| Compound | Space group | Case | Theory | Remark | Result |
|---|---|---|---|---|---|
| Ru(0001), with a quarter layer of O in hcp hollows (2×2) | - | band of the Hf-O stretch of O bonded to Hf and two Ru (one mode per cell) at the reacting site after the step HfCl4 → HfCl3* + Cl*, 1.0 nm² cell | PBEsol | the product may have lower forms | mean length of the stretching bonds 1.957 Å |
| zircon-type hafnium orthosilicate | - | substitutional B on the Si site next to substitutional Y on the Hf site, charge -1, spin 1/2, about Cs symmetry, nucleus: Hf with 8 O at 2.06 to 2.45 Å, 2.2 Å from the atom with the most spin | DD-PBE0 on HSE06 geometries | - | net spin on the atom (in its Voronoi cell) -0.007 electrons |
| In2O3 in the amorphous phase | - | In atom (neighbours O at 2.12, 2.12, 2.14, 2.20, 2.25 and 2.38 Å; nearest metal In at 3.32 Å; 2.42 Å from the defect) at interstitial H (charge +1; as a hydroxyl; nearest metals In at 2.4 Å, In at 2.6 Å, In at 2.7 Å, In at 2.9 Å and In at 3.0 Å) | r2SCAN | not checked against measurements; a learned potential made the glass; without the cell's charged background, about 0.2 eV higher per unit of positive charge; with the core hole its sign may differ | initial-state In 1s binding-energy shift (relative to its element's mean in the defect-free film) 0.10 eV; initial-state In 1s binding-energy shift (relative to the same atom without the defect) 0.27 eV |
| monoclinic zirconium dioxide | P21/c | substitutional Se on the O site, charge +1, spin 1/2, on the O site with 3 Zr at a mean 2.09 Å, about C1 symmetry, nucleus: Zr with 6 O at 2.05 to 2.28 Å and 1 Se at 2.54 Å, 2.54 Å from the atom with the most spin | PBEsol on HSE06 geometries | this charge is never the stable one; the isotropic part lacks core polarization | axial ⁹¹Zr hyperfine coupling b (A∥ = a + 2b) -5.01 MHz |
| CHCCHCHCHCCH* + O* -> CHCCHCHCHCC* + OH* on Rh (100) | - | - | RPBE//rev-vdW-DF2 | not checked against measurements | reaction energy (each species adsorbed separately) 0.13 eV |
| clean InAs (111)B substrate with the (2×2) surface structure | - | reaction SiH4(g) → SiH3* + H* (dissociative adsorption) at two atoms of one trimer (bare As and bare As), 1.92 nm² cell | rev-vdW-DF2//r²SCAN+rVV10 | not checked against measurements; other bonds change too | reaction energy (from the separated reactants to the product) 1.05 eV |
| gaseous Zr(NEtMe)3 | - | name: tris(ethylmethylamido)zirconium | binary-encounter-Bethe (BEB) theory on G0W0 levels//ωB97X-D3(BJ) | not checked against measurements | peak total electron-impact ionization cross section 41.8 Å²; electron energy at the peak of the ionization cross section 70 eV |
| 3C-silicon carbide | F-43m | substitutional Ga on the Si site, net spin 1 μB at charge 0 and 0 μB at charge -1 | DD-r²SCAN | such barriers missed their lab check, and real ones can be far lower | classical capture barrier from the configuration-coordinate curves (electron capture at charge 0) 1.27 eV |
| ordered Hf0.5Zr0.5O2 | Pc | vacancy on the Hf sublattice, net spin 1 μB at charge -3 and 0 μB at charge -4 | r2SCAN | one charge is never the lowest (negative U); such values missed their lab check | emission width at 0 K (electron capture at charge -3) 0.59 eV |
| cubic aluminum arsenide | - | substitutional Si on the Al site next to substitutional Te on the As site, in its lowest form at each charge | HSE06 | the pair may not be bound; not checked against measurements | transition level above valence band (+2/0) 1.29 eV; pressure coefficient of the transition level's height above the valence band (+2/0) -3 meV/GPa; pressure coefficient of the transition level's depth below the conduction band (+2/0) -19 meV/GPa |
| zircon-type ZrSiO4 | - | vacancy on the O sublattice next to a H interstitial, charge -3, C1 symmetry, local vibrational mode: the 2nd highest of 3 | PBEsol at r²SCAN's lattice | - | harmonic wavenumber 1183 cm-1 |
| molybdenum disilicide | P6222 | C40 structure, in tension along [2-1-10], other stresses relaxed | r2SCAN | treated as a metal, though r2SCAN gives it a small gap | Young's modulus (at small strain) 402 GPa |
| freestanding (110)-oriented rutile TiO2 (P42/mnm) film 6 cation layers thick | - | 2×1 cell, bare, doped with 1 Ba for Ti and 1 O vacancy per 38 Å² cell, dopants in the outermost cation layer | r²SCAN+rVV10 | not checked against measurements | mean effective coordination number of Ba 7.0; mean bond length of Ba 2.634 Å; mean Bader charge of Ba 1.60 e; shortest distance from Ba to O vacancy 1.38 Å; mean change in the bond vectors far from the dopants 0.02 Å |
| bare Co(0001) | - | ordered monolayer of the phosphonic acid C12H11O3P (R-PO(OH)2 → RPO3H* + ½ H2, R = biphenyl-4-yl), 4.76 molecules per nm², 2 per cell | optB88-vdW on rev-vdW-DF2 geometries | not checked against measurements; noisy by about 0.05 eV | work function of the uncoated surface 5.23 eV |
| (101)-oriented alpha-cristobalite SiO2 with a silanol number of 4.9 OH/nm2 (all single silanols) | - | reaction O-BCl2* + H2O2 → O-BCl(OOH)* + HCl (co-reactant's ligand exchange; following O-H* + BCl3 → O-BCl2* + HCl; the grafted B is bonded to one O of the surface), 1.63 nm² cell | HSE06-D3(BJ)//r²SCAN+rVV10 with a CCSD(T) cluster correction | r2SCAN+rVV10 missed its lab check on barriers | activation barrier (from the adsorbed state) 0.51 eV; transition-state energy (relative to the separated reactants) -0.26 eV; reverse barrier (from the adsorbed products) 0.61 eV; overall barrier (largest rise from any state to a later one, desorption included) 0.51 eV |
| amorphous mixed oxide of indium, gallium and zinc in the atomic proportions 1:3:6 | - | O atom (bonded to 1 In and 3 Zn; 3.12 Å from the defect) at an O vacancy with one H 4.2 Å away (charge -1; as H on metal; the missing O was bonded to 1 Ga and 3 Zn; the metals nearest to the vacant site are Zn at 1.4 Å, Zn at 1.4 Å, Zn at 1.6 Å, Zn at 3.4 Å and Zn at 3.4 Å) | r2SCAN | such values missed their lab check; a learned potential made the glass; metals trap two of the electrons, and in HSE06 such forms are almost never as stable as charge +1 | quadrupole coupling C_Q of ¹⁷O 2.28 MHz; field-gradient asymmetry η 0.42 |
| gaseous cyclo[C(CH2CH3)(SiCl3)CHCHCHCH] | - | 10 Pa in 100 Pa of N2 | unimolecular rate theory on PBE0-D3(BJ) | the same calculation in ωB97M-V missed its lab check on main-group rates; faster routes may be missing | log10 of an upper bound on the total one-step unimolecular decomposition rate in s⁻¹ (400 °C) -0.9 |
| gaseous (CH2SiH3)2 | - | name: 1,4-disilabutane | binary-encounter-Bethe (BEB) theory on G0W0 levels//ωB97X-D3(BJ) | not checked against measurements | total electron-impact ionization cross section at 12 eV 0.211 Å²; total electron-impact ionization cross section at 15 eV 2.11 Å²; total electron-impact ionization cross section at 20 eV 5.87 Å²; total electron-impact ionization cross section at 30 eV 11.0 Å²; total electron-impact ionization cross section at 50 eV 14.4 Å²; total electron-impact ionization cross section at 70 eV 14.8 Å² |
| bare W(110) surface | - | C atom (in C8H21N2Si; bonded to H, N and C, and to 2 W of the surface) of reacted SiH2(NEt2)2 (split into C8H21N2Si (on W) and H (on W)), coverage 0.67 per nm² | r²SCAN on r²SCAN+rVV10 geometries | other products may be lower | Bader charge of C (ground state) 0.01 e; Bader charge of C (with the core hole, counting its charge) -0.81 e; adsorbate's gain of Bader electrons with the core hole (which overstates the charge transfer) 0.71 |
| Al-site-doped AlN (P63mc, [Ge]/([Ge]+[Al]) = 6.25%, N_Ge = 3.0×10²¹ cm⁻³) | - | periodic array of neutral dopants, at the undoped r2SCAN lattice, no spin-orbit coupling | LAK on r²SCAN geometries | not checked against measurements; its carriers are neither clearly free nor bound | mean energy of the majority-spin Ge p level in the conduction band (above the valence band edge) 6.28 eV; bottom of the majority-spin Ge p level in the conduction band (above the valence band edge) 5.74 eV; top of the majority-spin Ge p level in the conduction band (above the valence band edge) 6.79 eV; filling of the majority-spin Ge p level in the conduction band 0.0 %; share on Ge of the majority-spin Ge p level in the conduction band 30 % |
| bare NiAl(110) surface | - | ordered monolayer of the thiol C10H5F17S (R-SH → RS* + ½ H2, R = 1H,1H,2H,2H-perfluorodecyl), 2.47 molecules per nm², 2 per cell | rev-vdW-DF2 | this kind of calculation missed its lab check; such tilts were far too large | mean tilt of the tails from the surface normal 52.5 degrees |
| amorphous In-Ga-Zn oxide (In:Ga:Zn = 2:1:3) | - | Zn atom (bonded to 4 O; 3.14 Å from the defect) at an O vacancy holding one H (charge +1; as H on metal; the missing O was bonded to 1 Ga and 3 Zn; nearest metals Zn at 1.8 Å, Zn at 2.0 Å, Zn at 2.3 Å, Ga at 2.9 Å and Zn at 3.4 Å) | r2SCAN | such values missed their lab check; a learned potential made the glass | quadrupole coupling C_Q of ⁶⁷Zn 16.0 MHz; field-gradient asymmetry η 0.50 |
| gas-phase oxygen transfer Ir(Me-amd)(CO) + N2O → IrO(Me-amd)(CO) + N2 | - | Me-amd: N,N'-dimethylacetamidinate | ωB97X-D3(BJ) | - | activation entropy at 298 K and 1 bar (from separated reactants, triplet path) -160.5 J/(mol K); zero-point contribution to the activation enthalpy (from separated reactants, triplet path) -2.6 kJ/mol |
| amorphous La2Si2O7 | - | one Ne atom, at one cell's bottleneck, in a ring of 3 La, 1 Si and 4 O atoms, centred 1.3 Å from the nearest atom of the undisturbed glass, closest contact Ne to O 2.42 Å | r²SCAN+rVV10 | not checked against measurements; a learned potential made the glass; bonds of the glass change | barrier to permeation (highest point of the easiest path through the glass, relative to the free gas) 1.37 eV; zero-point correction to the barrier to permeation 0.03 eV |
| Ru atom inserted into amorphous Sc2O3 | - | charge +1, Fermi level at mid-gap, mean over cells' lowest sites | r2SCAN | not checked against measurements; a learned potential made the glass | solution energy (against bulk Ru) 2.69 eV; solution energy (against a free Ru atom) -3.58 eV |
| dimerized (100) surface of Si0.5Ge0.5 with (2×1) periodicity and one hydrogen atom adsorbed on each dimer atom | - | surface Si atom (bonded to 2 Si and Ge, and to Zn of the adsorbate; level with the adsorbate-free surface's top heavy atom) beside the adsorbed product of the step Si-H* + ZnEt2 → Si-ZnEt* + C2H6, coverage 0.82 per nm² | r²SCAN+rVV10 | one random arrangement of the alloy; the product may have lower forms | shortest bond length Si-Si 2.36 Å; longest bond length Si-Si 2.37 Å; bond length Si-Ge 2.47 Å; bond length Si-Zn (to the adsorbate) 2.33 Å |
| the gas-phase protolysis Ti(N(CH3)2)3Cp + N2H4 → Ti(N(CH3)2)3(NH2NH) + CpH | - | - | ωB97X-D3(BJ) | - | Ti-N distance (new bond in the first product) 1.92 Å; Ti-N Mayer bond order (new bond in the first product) 1.14; Hirshfeld charge on the Ti in the first product 0.48 e; H-C distance (new bond in the second product) 1.11 Å; H-C Mayer bond order (new bond in the second product) 0.92 |
| otherwise H-covered Si(001)-2×1 | - | band of the scissor of BH2 bonded to two Si (one mode per cell) at the reacting site after the step BH3(g) → BH2* + H* (at neighbouring atoms of two dimers in one row (bare Si and bare Si)), 2.4 nm² cell | PBEsol | not checked against measurements; the product may have lower forms | infrared intensity (per cell, field normal to the surface) 4.5 km/mol |
| amorphous mixed oxide of indium, gallium and zinc in the atomic proportions 3:2:1 | - | O atom (bonded to 4 In; 3.08 Å from the defect) at an O vacancy holding one H (charge -1; as H on metal; the missing O was bonded to 2 In and 1 Ga; nearest metals In at 1.9 Å, In at 2.1 Å, Ga at 2.4 Å, Ga at 3.3 Å and Ga at 3.4 Å) | r2SCAN | not checked against measurements; a learned potential made the glass; it may ionize in a larger cell; metals trap two of the electrons, and in HSE06 such forms are almost never as stable as charge +1; without the cell's charged background, about 0.2 eV higher per unit of positive charge; with the core hole its sign may differ | initial-state O 1s binding-energy shift (relative to its element's mean in the defect-free film) 0.06 eV; initial-state O 1s binding-energy shift (relative to the same atom without the defect) 0.08 eV |
| the aqueous cleavage of the Ta-O bond of TaO(OH)2-OTaO(OH)2 (a cluster model of Ta2O5) by HF2⁻ with NH4⁺ | - | 3 further explicit waters, etchant at 1 mol/L, its parts already together, a path on which the metal first binds the new group | ωB97M-V/SMD//B3LYP-D4 | this method missed its lab check; includes the metal's uptake of water; the metal may hold too few waters; forms with a further bridge, which can be much lower, were left out | electronic energy of the product complex relative to the separated reactants -206.7 kJ/mol |
| amorphous Ga-Zn oxide (Ga:Zn = 1:1) | - | O atom (bonded to 2 Ga and 1 Zn; 2.53 Å from the defect) at an O vacancy holding two H (charge 0; as two H on metals; the missing O was bonded to 2 Ga and 1 Zn; nearest metals Ga at 1.8 Å, Ga at 1.9 Å, Zn at 2.4 Å, Zn at 2.6 Å and Ga at 3.4 Å) | LAK on r²SCAN geometries | such values missed their lab check; a learned potential made the glass; includes a lasting rearrangement of the glass | quadrupole coupling C_Q of ¹⁷O 4.06 MHz |
| HfO2(-111) (monoclinic, hydroxylated, 2.3 terminal OH nm⁻² + 2.3 bridging OH nm⁻²) | - | Cl atom (bonded to Hf of the surface; accepting an H bond from O) of reacted SiMe2Cl2 (split into C2H6ClSi (on Hf and O) and Cl (on Hf)), coverage 0.76 per nm² | r²SCAN ΔSCF on r²SCAN+rVV10 geometries | not checked against measurements; other products may be lower | core-level Cl 2p3/2 binding-energy shift (relative to Cl bonded to Si in gaseous SiMe2Cl2) -2.91 eV; initial-state part of the Cl 2p3/2 shift (relative to Cl bonded to Si in gaseous SiMe2Cl2) -1.42 eV; final-state (screening) part of the Cl 2p3/2 shift (relative to Cl bonded to Si in gaseous SiMe2Cl2) -1.49 eV |